Simulation summary

* GeH4 adsorbed on TiN(111), with a full layer of O in the places of the next N, and H on one O in three, coverage 1.08 per nm², intact: r2SCAN+rVV10 (remark: an idealized termination) closest nonbonded contact between adsorbate Ge and surface O 3.03 angstrom, largest change in d(Ge–H) from the free to the adsorbed molecule 0.008 angstrom